Computed values

At the PET-OMat-S (machine-learned potential) level, WTa3HfC5 in No. 107 shows a single-crystal elastic constant C44 of 140.8 GPa, a VRH Poisson's ratio of 0.251, a speed of sound (longitudinal, polycrystalline) of 6.191 km/s, a transverse acoustic velocity vT in polycrystalline form of 3.571 km/s and a Debye temperature from elastic wave velocities of 526.0 K.

At the HSE06 hybrid DFT level, SnTaTi in No. 139 shows a theoretical VBM–CBM gap of 0.00 eV.

According to r²SCAN+D3(BJ), a neutral S interstitial in Hf3PtS4Te4 in P2/m (24-atom cell) has a largest host-atom relaxation distance of 1.198 Å.

According to r2SCAN meta-GGA, AgAu (11-20) in No. 187 (8.6 Å film) has a D(E) averaged from about 0.2 eV below to about 0.2 eV above EF of 0.329 states/eV per atom.

According to HISS, Ni2Ti6N (110) in No. 12 (11.4 Å film) has a theoretical VBM–CBM gap of 0.00 eV.

At the DFT-LDA level, Zn2Ag2Ca3P4 in No. 164 shows a D(E) averaged from about 0.4 eV below to about 0.4 eV above EF of 0.111 states/eV per atom.

According to EAM (force field), AlCuPt in No. 216 has an incompressibility of 138 GPa.

According to r2SCAN meta-GGA, a neutral H interstitial in ScCoP in Pnma (24-atom cell, from the pure elements) has a defect formation energy of 0.22 eV.

At the r2SCAN meta-GGA level, NaK2I3 (100) in No. 71 (4.8 Å film) shows an IP of 6.10 eV.

According to DFT (PBEsol), Pb2HgHf6 in No. 189 has a D(E) averaged from about 0.4 eV below to about 0.4 eV above EF of 0.739 states/eV per atom.

According to DFT (PBEsol), Sr2NbO4 in I4/mmm has a single-crystal elastic constant C33 of 240.0 GPa, a single-crystal elastic constant C44 of 55.36 GPa, a VRH Poisson's ratio of 0.301, a speed of sound (longitudinal, polycrystalline) of 6.396 km/s, a transverse acoustic velocity vT in polycrystalline form of 3.411 km/s and a Debye temperature from elastic wave velocities of 466.9 K.

According to SOGGA11, Cr3V2ZrNb6 in No. 65 has a theoretical VBM–CBM gap of 0.00 eV.